DFT results

TASK gives scheelite strontium tungstate a computed band gap of 5.52 eV. DFT (PBEsol) gives hexagonal Cu1 Sn1 Zr1 (P-6m2) a volume of 18.4 Å³/atom. hybrid DFT (HSE06) predicts that tetragonal MnTe (manganese telluride) (P4_2/mnm) (remark: not the ground state) has a computed band gap of 1.98 eV. Experiment gives MnTe (NiAs type, P63/mmc) an optical gap of 1.3 eV (bulk, p-d transition). rSCAN gives trigonal ordered Rb0.5K2.5P (P3m1) (remark: doubtful) a hole mass (harmonic mean over directions) of 1.754 m_e. HLE16 gives tetragonal Ca2 Li1 N1 Te1 (P4/mmm) a mean electron effective mass of 0.46 m_e. DFT (PBEsol) predicts that tetragonal Ag1 La2 Y1 (P4mm) has a lowest optical phonon at the zone centre (negative if imaginary) of 61.74 cm⁻¹. DFT (r2SCAN) predicts that orthorhombic As1 Cd1 P1 Si1 (I2_12_12_1) has a density of 4.537 g/cm³, a mean distance to the nearest neighbour of 2.369 Å, a lattice constant a of 5.763 Å, a lattice constant b of 5.843 Å, a lattice constant c of 10.71 Å and a mean distance from the Cd site to its 4 nearest neighbours of 2.608 Å. DFT (r2SCAN) predicts that rhombohedral Hf1 Mg1 O6 Sc2 (R-3) (remark: without LO-TO splitting) has a highest zone-center phonon frequency of 673 cm-1. PET-OMat-S (machine-learned potential) predicts that Hf2IrCo3 (R-3m) has an elastic constant C44 of 88.30 GPa, a Poisson's ratio (Hill average) of 0.306, a longitudinal speed of sound in a polycrystal of 4.637 km/s, a transverse speed of sound in a polycrystal of 2.452 km/s and an elastic Debye temperature of 335.6 K. TASK gives RbCuTe (P-6m2) a computed smallest direct gap of 1.676 eV. HISS gives Mg2Sc6O (Fm-3m) a bulk modulus of 66 GPa. r²SCAN+rVV10 gives monoclinic Ag3 Sb11 (Cm) a hole mass (harmonic mean over directions) of 0.350 m_e. DFT (r2SCAN) gives orthorhombic Na1 O2 P1 Pt1 S2 (Ima2) (remark: doubtful) a mean electron effective mass of 1.72 m_e. hybrid DFT (HSE06) predicts that monoclinic Mg1 Pb3 Sn2 Te6 (C2/m) (at a pressure of 4 GPa) has a volume of 30.0 Å³/atom. hybrid DFT (HSE06) gives rhombohedral Bi1 Fe1 La3 (R3m) a formation energy of -0.22 eV/atom. rVV10 gives rhombohedral S3 Se3 Sn2 V1 (R3) (+1.2% biaxial strain parallel to (0001)) a volume of 24.2 Å³/atom.